Crystal & Functional & Remark & Result \\
\hline
Y$_{3}$Ni/a-HfO$_{2}$ stack & r²SCAN & a learned potential made the glass & Φ$_{m}$,vac (separated metal slab) 3.044 eV \\
largely disordered LuZr/a-HfSiO$_{4}$ stack, interfacial oxygen 2 nm⁻² & r²SCAN & a learned potential made the glass & Φ$_{m}$,vac (separated metal slab) 3.359 eV; unrelaxed interfacial separation energy per unit area 3.614 J/m2 \\
crystalline WAlN$_{2}$/a-ZrO$_{2}$ stack, interfacial oxygen 7 nm⁻² & r²SCAN & a learned potential made the glass & Φ$_{m}$,vac (separated metal slab) 6.083 eV \\
W$_{3}$Re/a-Al$_{2}$O$_{3}$ stack & r²SCAN & a learned potential made the glass & Φ$_{m}$,vac (separated metal slab) 4.205 eV; unrelaxed interfacial separation energy per unit area 2.432 J/m2 \\
Ir3Pb on amorphous HfO2 & r²SCAN & a learned potential made the glass & Φ$_{m}$,vac (separated metal slab) 4.022 eV; unrelaxed interfacial separation energy per unit area 0.388 J/m2 \\
largely disordered PtTi on amorphous HfO2 with 4.5 O/nm² between them & r²SCAN & a learned potential made the glass & Φ$_{m}$,vac (separated metal slab) 4.927 eV \\
IrNi/a-HfO$_{2}$ stack & r²SCAN & a learned potential made the glass & Φ$_{m}$,vac (separated metal slab) 4.630 eV; unrelaxed interfacial separation energy per unit area 2.069 J/m2 \\
largely disordered La$_{3}$Ir/a-ZrO$_{2}$ stack, interfacial oxygen 2 nm⁻² & r²SCAN & a learned potential made the glass & Φ$_{m}$,vac (separated metal slab) 2.703 eV; unrelaxed interfacial separation energy per unit area 4.308 J/m2 \\
Ir$_{3}$Pb/a-HfSiO$_{4}$ stack & r²SCAN & a learned potential made the glass & Φ$_{m}$,vac (separated metal slab) 4.033 eV; unrelaxed interfacial separation energy per unit area 0.325 J/m2 \\
crystalline W$_{3}$TiC$_{4}$/a-HfSiO$_{4}$ stack, interfacial oxygen 7 nm⁻² & r²SCAN & a learned potential made the glass & Φ$_{m}$,vac (separated metal slab) 5.365 eV \\
largely disordered NiTa on amorphous HfO2 & r²SCAN & a learned potential made the glass & Φ$_{m}$,vac (separated metal slab) 4.070 eV; unrelaxed interfacial separation energy per unit area 3.800 J/m2 \\
crystalline Ru$_{3}$Ni/a-ZrO$_{2}$ stack, interfacial oxygen 2 nm⁻² & r²SCAN & a learned potential made the glass & Φ$_{m}$,vac (separated metal slab) 5.551 eV \\